Q: What does DFT (r2SCAN) give for InGa₂Al₂As₄P [Cm] (remark: doubtful: it includes the strain energy of another functional's geometry)?
A: The excess enthalpy over a mechanical mixture of Cm InGa₂Al₂As₅ and Cm InGa₂Al₂P₅ is 5.983 meV/atom.